Calculations on TlAcW2O8 (space group No. 82) with r²SCAN yield a formation energy per atom of -2.6 eV atom⁻¹.